First-principles data

With DFT (LDA), we obtain for MnTe [P42/mnm] (remark: not the ground state) a magnetization M of 2.47 μB/atom.